Crystal	System	Theory	Remark	Result
gas-phase reaction GeMe3(OtBu) → GeMe3 + OtBu	-	PBE0-D3(BJ)	not checked against measurements	bond dissociation enthalpy at 298 K 371.3 kJ mol⁻¹; reaction entropy at 298 K and 1 bar 186 J/(mol K)
gas-phase reaction Si(vinyl)4 → Si(vinyl)3 + vinyl	-	r2SCAN-D4//PBE0-D3(BJ)	not checked against measurements	bond dissociation enthalpy at 298 K 351.2 kJ mol⁻¹
the gas-phase reaction HfCp(OEt)3 → HfCp(OEt)2 + OEt	-	r2SCAN-D4//PBE0-D3(BJ)	not checked against measurements	bond dissociation enthalpy at 298 K 443.9 kJ mol⁻¹
the gas-phase reaction MoCl3(NH2)2 → MoCl2(NH2)2 + Cl	-	ωB97M(2)//PBE0-D3(BJ)	-	bond dissociation enthalpy at 298 K 290.6 kJ mol⁻¹
gas-phase reaction HfCl3(OiPr) → HfCl3 + OiPr	-	ωB97M(2)//PBE0-D3(BJ)	not checked against measurements	bond dissociation enthalpy at 298 K 529.0 kJ mol⁻¹
gas-phase reaction GeMe3(iBu) → GeMe3 + iBu	-	r2SCAN-D4//PBE0-D3(BJ)	-	bond dissociation enthalpy at 298 K 294.9 kJ mol⁻¹
gas-phase reaction ZnHMe → ZnH + Me	-	PBE0-D3(BJ)	the same calculation in ωB97M-V missed its lab check	bond dissociation enthalpy at 298 K 298.5 kJ mol⁻¹; reaction entropy at 298 K and 1 bar 146 J/(mol K)
gas-phase reaction Ga(dmp)3 → Ga(dmp)2 + dmp	dmp: 3-dimethylaminopropyl	PBE0-D3(BJ)	not checked against measurements	bond dissociation enthalpy at 298 K 297.0 kJ mol⁻¹; reaction entropy at 298 K and 1 bar 231 J/(mol K)
the gas-phase reaction CoCl(CO)4 → Co(CO)4 + Cl	-	CCSD(T)//PBE0-D3(BJ)	a ground state's spin is unsure; a large T1 diagnostic	bond dissociation enthalpy at 298 K 246.5 kJ mol⁻¹
gas-phase reaction CuCp(PMe3) → CuCp + PMe3	-	PBE0-D3(BJ)	this method missed its lab check	bond dissociation enthalpy at 298 K 221.7 kJ mol⁻¹; reaction entropy at 298 K and 1 bar 166 J/(mol K)
the gas-phase reaction Rh(MeCp)(C2H4)2 → Rh(MeCp)(C2H4) + C2H4	-	CCSD(T)//PBE0-D3(BJ)	not checked against measurements	bond dissociation enthalpy at 298 K 169.8 kJ mol⁻¹
gas-phase reaction Si(NMe2) → Si + NMe2	-	CCSD(T)//PBE0-D3(BJ)	not checked against measurements	bond dissociation enthalpy at 298 K 381.7 kJ mol⁻¹
gas-phase reaction Co(CO)2(NO)(CNMe) → Co(CO)(NO)(CNMe) + CO	CNMe: methyl isocyanide	PBE0-D3(BJ)	this method missed its lab check; the functionals disagree widely	bond dissociation enthalpy at 298 K 139.7 kJ mol⁻¹; reaction entropy at 298 K and 1 bar 163 J/(mol K)
gas-phase reaction NiCl2(NH3) → NiCl2 + NH3	-	CCSD(T)//PBE0-D3(BJ)	the program warned about an electronic state	bond dissociation enthalpy at 298 K 134.1 kJ mol⁻¹
the gas-phase reaction PMe2(NHMe) → PMe2 + NHMe	-	CCSD(T)//PBE0-D3(BJ)	not checked against measurements	bond dissociation enthalpy at 298 K 314.2 kJ mol⁻¹
gas-phase reaction Mn(acac)2 → Mn(acac) + acac	acac: acetylacetonato	r2SCAN-D4//PBE0-D3(BJ)	not checked against measurements	bond dissociation enthalpy at 298 K 428.4 kJ mol⁻¹
the gas-phase reaction GaH2(OH) → GaH2 + OH	-	CCSD(T)//PBE0-D3(BJ)	not checked against measurements	bond dissociation enthalpy at 298 K 456.9 kJ mol⁻¹
gas-phase reaction Ta(SiH3)Cl4 → Ta(SiH3)Cl3 + Cl	-	ωB97M(2)//PBE0-D3(BJ)	-	bond dissociation enthalpy at 298 K 378.1 kJ mol⁻¹
gas-phase reaction Ag(dmp) → Ag + dmp	dmp: 3-dimethylaminopropyl	PBE0-D3(BJ)	not checked against measurements	bond dissociation enthalpy at 298 K 164.0 kJ mol⁻¹; reaction entropy at 298 K and 1 bar 141 J/(mol K)
gas-phase reaction V(NtBu)Et3 → V(NtBu)Et2 + Et	-	r2SCAN-D4//PBE0-D3(BJ)	-	bond dissociation enthalpy at 298 K 212.6 kJ mol⁻¹
gas-phase reaction TaEt4 → TaEt3 + Et	-	CCSD(T)//PBE0-D3(BJ)	a ground state's spin is unsure	bond dissociation enthalpy at 298 K 265.8 kJ mol⁻¹
gas-phase reaction Ga(nPr)3 → Ga(nPr)2 + nPr	-	ωB97M-V//PBE0-D3(BJ)	not checked against measurements	bond dissociation enthalpy at 298 K 302.3 kJ mol⁻¹; ΔG_rxn at 298 K and 1 bar 238 kJ mol⁻¹; ΔG_rxn at 500 K and 1 bar 193 kJ mol⁻¹; ΔG_rxn at 700 K and 1 bar 148 kJ mol⁻¹
gas-phase reaction ZrF4(PMe3) → ZrF4 + PMe3	-	r2SCAN-D4//PBE0-D3(BJ)	not checked against measurements	bond dissociation enthalpy at 298 K 80.5 kJ mol⁻¹
gas-phase reaction MnCp(CO)2(OH2) → MnCp(CO)(OH2) + CO	-	PBE0-D3(BJ)	this method missed its lab check; a ground state's spin is unsure	bond dissociation enthalpy at 298 K 128.9 kJ mol⁻¹; reaction entropy at 298 K and 1 bar 218 J/(mol K)